Simulation summary

We ran rVV10 on a 2D sheet of Hf₄VS₈Se₂ [Cm, #8] (1 layer) and found that its density of states within about 0.2 eV of the Fermi level is 0.293 states/eV per atom, its spin polarisation near the Fermi level is 92.67 % and its largest spin moment on one atom is 1.071 μB.
We ran HSE06+D3 on a 2D sheet of indium monotelluride [R-3m, #166] (2 layers) and found that its mean electron effective mass is 0.13 electron masses.